Simulation summary

r2SCAN meta-GGA run on Al2WZn in I4/mmm, no. 139 finished: density = 8.63 g/cm^3, E_compound − E_competing phases = -17 meV atom⁻¹, cohesive energy per atom = 4.31 eV/atom, N(EF) = 0.07 per eV per atom
r2SCAN meta-GGA run on K3IrO4 in I4/mmm finished: density = 4.42 g/cm^3, E_compound − E_competing phases = -40 meV atom⁻¹, cohesive energy per atom = 4.02 eV/atom
r2SCAN meta-GGA run on AsLaNi in P63/mmc, no. 194 finished: density = 7.33 g/cm^3, E_compound − E_competing phases = 55 meV atom⁻¹, cohesive energy per atom = 4.99 eV/atom, N(EF) = 0.37 per eV per atom
r2SCAN+rVV10 run on S2TeZn3 in I-4m2, no. 119 finished: density = 4.86 g/cm^3, E_compound − E_competing phases = 56 meV atom⁻¹, cohesive energy per atom = 3.04 eV/atom